DFT results

r²SCAN gives O at a vacancy of Pt near Pt on Al's site in trigonal Pt2Al3 in P-3m1, no. 164 (replacing one 1a Al atom) (remark: not checked against measurements) a formation energy relative to the O_i–V_Al pair, vacancy on the 1an Al site of -0.59 eV.